Simulation summary

We ran DFT (r2SCAN) on dissolved Ag in Ta₄N₅ (I4/m) (element-rich limits at μ_i = μ_i(pure element) or where a vacancy formation energy reaches zero, other compounds neglected) (remark: not checked against measurements; this route is in doubt) and found that its equilibrium interstitial diffusion activation energy Q in the Ta-rich limit, measured from its lowest-energy site is 5.52 eV and its equilibrium interstitial diffusion activation energy Q in the N-rich limit, measured from its lowest-energy site is 5.30 eV.
When dissolved Ag in molybdenum disilicide (MoSi₂) (I4/mmm) (element-rich limits at μ_i = μ_i(pure element) or where a vacancy formation energy reaches zero, other compounds neglected) is calculated with optB86b-vdW on r2SCAN geometries (remark: not checked against measurements; may not be converged with the cell's size; this route is in doubt), the equilibrium interstitial diffusion activation energy Q in the Mo-rich limit, measured from its lowest-energy site is 6.68 eV and the equilibrium interstitial diffusion activation energy Q in the Si-rich limit, measured from its lowest-energy site is 6.09 eV.
We ran RPBE on r2SCAN geometries on dissolved Si in niobium mononitride (NbN) (P6̄m2) (element-rich limits at μ_i = μ_i(pure element) or where a vacancy formation energy reaches zero, other compounds neglected) (remark: not checked against measurements) and found that its equilibrium interstitial diffusion activation energy Q in the Nb-rich limit, measured from its lowest-energy site is 6.73 eV and its equilibrium interstitial diffusion activation energy Q in the N-rich limit, measured from its lowest-energy site is 7.71 eV.
When dissolved Mg in nickel monosilicide (NiSi) (Pnma) (element-rich limits at μ_i = μ_i(pure element) or where a vacancy formation energy reaches zero, other compounds neglected) is calculated with PBEsol on r2SCAN geometries (remark: not checked against measurements), the equilibrium interstitial diffusion activation energy Q in the Ni-rich limit, measured from its lowest-energy site is 5.04 eV and the equilibrium interstitial diffusion activation energy Q in the Si-rich limit, measured from its lowest-energy site is 3.86 eV.
When dissolved Ge in cobalt disilicide (CoSi₂) (Fm3̄m) (element-rich limits at μ_i = μ_i(pure element) or where a vacancy formation energy reaches zero, other compounds neglected) is calculated with optB86b-vdW on r2SCAN geometries (remark: not checked against measurements; a lower, disordered structure isn't counted; this route is in doubt), the equilibrium interstitial diffusion activation energy Q in the Co-rich limit, measured from its lowest-energy site is 4.74 eV and the equilibrium interstitial diffusion activation energy Q in the Si-rich limit, measured from its lowest-energy site is 4.07 eV.
We ran RPBE on r2SCAN geometries on dissolved Ru in hafnium mononitride (HfN) (Fm3̄m) (element-rich limits at μ_i = μ_i(pure element) or where a vacancy formation energy reaches zero, other compounds neglected) (remark: not checked against measurements; this route is in doubt) and found that its equilibrium interstitial diffusion activation energy Q in the Hf-rich limit, measured from its lowest-energy site is 5.56 eV and its equilibrium interstitial diffusion activation energy Q in the N-rich limit, measured from its lowest-energy site is 6.32 eV.
We ran optB86b-vdW on r2SCAN geometries on dissolved Al in molybdenum mononitride (MoN) (Pnma) (element-rich limits at μ_i = μ_i(pure element) or where a vacancy formation energy reaches zero, other compounds neglected) (remark: not checked against measurements; the perfect host can distort, which makes this less sure; this route is in doubt) and found that its equilibrium interstitial diffusion activation energy Q in the Mo-rich limit, measured from its lowest-energy site is 8.94 eV and its equilibrium interstitial diffusion activation energy Q in the N-rich limit, measured from its lowest-energy site is 10.01 eV.
We ran RPBE on r2SCAN geometries on dissolved Mo in titanium disilicide (TiSi₂) (Fddd) (element-rich limits at μ_i = μ_i(pure element) or where a vacancy formation energy reaches zero, other compounds neglected) (remark: not checked against measurements) and found that its equilibrium interstitial diffusion activation energy Q in the Ti-rich limit, measured from its lowest-energy site is 3.73 eV and its equilibrium interstitial diffusion activation energy Q in the Si-rich limit, measured from its lowest-energy site is 5.27 eV.
When dissolved Ag in pentatitanium trisilicide (Ti₅Si₃) (P6₃/mcm) (element-rich limits at μ_i = μ_i(pure element) or where a vacancy formation energy reaches zero, other compounds neglected) is calculated with DFT (r2SCAN) (remark: not checked against measurements), the equilibrium interstitial diffusion activation energy Q in the Ti-rich limit, measured from its lowest-energy site is 1.91 eV and the equilibrium interstitial diffusion activation energy Q in the Si-rich limit, measured from its lowest-energy site is 2.01 eV.
We ran optB86b-vdW on r2SCAN geometries on dissolved Cu in Nb2N (P-31m) (rich limits set by the pure elements or spontaneous vacancies, ignoring other compounds) (remark: not checked against measurements) and found that its equilibrium interstitial diffusion activation energy Q in the Nb-rich limit, measured from its lowest-energy site is 2.70 eV and its equilibrium interstitial diffusion activation energy Q in the N-rich limit, measured from its lowest-energy site is 4.28 eV.
We ran PBEsol on r2SCAN geometries on dissolved Ni in tungsten semicarbide (W₂C) (P3̄1m) (element-rich limits at μ_i = μ_i(pure element) or where a vacancy formation energy reaches zero, other compounds neglected) (remark: not checked against measurements) and found that its equilibrium interstitial diffusion activation energy Q in the W-rich limit, measured from its lowest-energy site is 3.85 eV and its equilibrium interstitial diffusion activation energy Q in the C-rich limit, measured from its lowest-energy site is 3.96 eV.
We ran PBEsol on r2SCAN geometries on dissolved Ni in Zr (P63/mmc) (remark: the same calculation in r2SCAN missed its lab check) and found that its equilibrium interstitial diffusion activation energy Q, measured from its lowest-energy site is 0.44 eV.
We ran optB86b-vdW on r2SCAN geometries on dissolved Cu in titanium diboride (TiB₂) (P6/mmm) (element-rich limits at μ_i = μ_i(pure element) or where a vacancy formation energy reaches zero, other compounds neglected) (remark: not checked against measurements; may not be converged with the cell's size; this route is in doubt) and found that its equilibrium interstitial diffusion activation energy Q in the Ti-rich limit, measured from its lowest-energy site is 6.92 eV and its equilibrium interstitial diffusion activation energy Q in the B-rich limit, measured from its lowest-energy site is 7.10 eV.
When dissolved Co in tungsten mononitride (WN) (Pm3̄m) (element-rich limits at μ_i = μ_i(pure element) or where a vacancy formation energy reaches zero, other compounds neglected) is calculated with DFT (r2SCAN) (remark: not checked against measurements; this route is in doubt), the equilibrium interstitial diffusion activation energy Q in the W-rich limit, measured from its lowest-energy site is 5.86 eV and the equilibrium interstitial diffusion activation energy Q in the N-rich limit, measured from its lowest-energy site is 5.86 eV.